clean TiN(100) vs. a-SiO2 with 4.1 OH/nm², initial uptake of MoCl5 after the inhibitor dichlorodimethylsilane (100 Pa; a layer with a one-molecule gap in each cell wherever it stays), under 10 Pa of precursor; transition-state theory on optB88-vdW//r2SCAN+rVV10 (no better than guessing on published processes) (remark: r2SCAN+rVV10 missed its lab check on sticking probabilities; first steps on ideal surfaces, not a film's selectivity; one patch of a glass that a learned potential made; the slab has a lower form; this approach missed its lab check on selectivity; uptake on SiO2 may be too low; uptake on TiN(100) may be too high); log10 of the uptake rate on TiN(100) over that on SiO2 (250 °C): 0.0; log10 of the uptake rate on TiN(100) over that on SiO2 (400 °C): 5.6
Ir(MeCp) adsorbed on Ir(211); optB88-vdW//rev-vdW-DF2 (remark: the same calculation in rev-vdW-DF2 missed its lab check); formation energy (against Ir(s), CH4(g) and H2(g)): 4.11 eV
Cu_In point defect in suspended monolayer InSe; DFT-HSE06 (remark: such sites, shapes and spins missed their lab check); net spin moment (charge +2): 0.0 μB; distance from the Cu atom to its nearest neighbour, Se (charge +2): 2.33 Å; Bader charge of the Cu atom (charge +2): 0.35 e; net spin moment (charge +1): 1 μB; distance from the Cu atom to its nearest neighbour, Se (charge +1): 2.31 Å; Bader charge of the Cu atom (charge +1): 0.51 e
greenockite (cadmium sulfide), interstitial H (H_{i}), each chemical potential set to the energy per atom of the pure element; r2SCAN+rVV10 with HSE06 band edges (remark: not checked against measurements); formation energy with Fermi level in mid gap: 0.54 eV; most stable charge with Fermi level in mid gap: 1 e
InGaZnO4 (amorphous), In atom (neighbours O at 1.99, 2.04, 2.06 and 2.14 Å; nearest metal Zn at 3.09 Å; 2.47 Å from the defect) at an O vacancy (charge +2; the missing O was bonded to 2 In and 1 Ga; nearest metals In at 2.3 Å, In at 2.5 Å, Ga at 3.0 Å, In at 3.2 Å and Ga at 3.4 Å); LAK on r2SCAN geometries (remark: such values missed their lab check, which had only other elements; a learned potential made the glass); quadrupole coupling C_Q of ¹¹⁵In: 322 MHz; field-gradient asymmetry η: 0.67
OH-terminated α-cristobalite SiO2(101) bearing 4.9 single Si–OH groups per square nanometer, surface O atom (bonded to Si, and to Si of the adsorbate; 0.3 Å below the adsorbate-free surface's top heavy atom) beside the adsorbed product of the step O-H* + SiH2(NHtBu)2 → O-SiH2(NHtBu)* + tBuNH2, at a coverage of 0.61/nm²; HSE06 ΔSCF on r2SCAN+rVV10 geometries (remark: its lab check passed, but had no case like this; the product may have lower forms); core-level O 1s binding energy (from the vacuum level of the adsorbate-free surface, calibrated to one measured line): 537.85 eV; core-level O 1s binding-energy shift (relative to the substrate's own line): -0.10 eV
CO on 4H-polytype SiC(0001) whose top Si atoms each carry one OH, coverage 1.02 × 10¹⁴ cm⁻², molecular state; rev-vdW-DF2//r2SCAN+rVV10 (remark: not checked against measurements; an idealized termination); adsorption energy (negative if bound): -0.12 eV
amorphous Si3N4 with surface densities of 4.3 NH2 and 4.3 NH per nm², reaction [C6H4S]H* + RuO4 → [C6H4S]ORuO2(OH)* at a full inhibitor layer of benzenethiol (bound by PhSH + NH2* → C6H5S* + NH3; 3.4 per nm²), surface cell area 1.16 nm², p = 10 Pa; transition-state theory on r2SCAN+rVV10 (remark: not checked against measurements; its edge-sharing tetrahedra may be unusually reactive; one patch of a glass that a learned potential made; the slab has a lower form; with estimated vibrations); log10 of the net rate per site in s⁻¹, ignoring competing reactions (150 °C): -4.3; log10 of the net rate per site in s⁻¹, ignoring competing reactions (250 °C): -3.4; log10 of the net rate per site in s⁻¹, ignoring competing reactions (350 °C): -2.7
an adlayer of EtCp on Mo(110), 1.12 nm² cell; RPBE//rev-vdW-DF2 (remark: not checked against measurements; at best metastable in rev-vdW-DF2; a forced packing, past saturation); mean formation energy per adsorbate (4.5 per nm², against CH4(g) and H2(g)): 8.65 eV
alpha-arsenic triselenide, Mo substituting for As (Mo_{As}), Wyckoff position 4e, coordinated by 3 Se at 2.43 Å on average; DD-RSH-CAM; distance from the Mo atom to its nearest neighbour, Se (charge +2): 2.27 Å; displacement of the Mo atom from the lattice site (charge +2): 0.85 Å; distance from the Mo atom to its nearest neighbour, Se (charge +1): 2.38 Å; displacement of the Mo atom from the lattice site (charge +1): 0.46 Å; distance from the Mo atom to its nearest neighbour, Se (charge 0): 2.47 Å; displacement of the Mo atom from the lattice site (charge 0): 0.50 Å
tungsten mononitride (Pm-3m), one F atom captured by the N monovacancy; RPBE on rescaled r2SCAN geometries (remark: not checked against measurements; the lowest interstitial has a host atom off its site, which may take a high barrier to reach; in the undisturbed crystal it would dissolve less, bind to vacancies much more strongly and perhaps move faster); log10 of the vacancies per host atom needed to trap half of the F (100 °C): -44.5; log10 of the vacancies per host atom needed to trap half of the F (400 °C): -24.5; log10 of the vacancies per host atom needed to trap half of the F (800 °C): -15.3
gaseous SnH3(NiPr2)⁻, doublet, anion of: (diisopropylamido)trihydridotin; ωB97X-D3(BJ) (remark: the ion is at best metastable); highest Hirshfeld spin population on one lone H on the central Sn: 0.20; Hirshfeld spin population on the diisopropylamido ligand: 0.31